Crystal, Case, Theory, Remark, Result
a-In-Ga-O (cation ratio In:Ga = 1:1), "O atom (bonded to 3 In and 1 Ga; 3.90 Å from the defect) at interstitial H (charge -1; as a hydroxyl; nearest metals Ga at 2.4 Å, Ga at 2.5 Å, In at 2.7 Å, In at 2.7 Å and Ga at 2.7 Å)", LAK on r2SCAN geometries, "such values missed their lab check; a learned potential made the glass; metals trap two of the electrons, and in HSE06 such forms are almost never as stable as charge +1; includes a lasting rearrangement of the glass", oxygen-17 quadrupolar coupling C_Q 2.03 MHz
"HfO2 in the tetragonal P42/nmc structure with Cd replacing 6.25% of the cations, charge-balanced by vacancies on 3.12% of the O sites", "stress-free, one quasi-random Hf30Cd2O62 cell", r2SCAN, "not checked against measurements; the tetragonal cell is distorted, and is tetragonal only on average", orientationally averaged ε∞ 4.67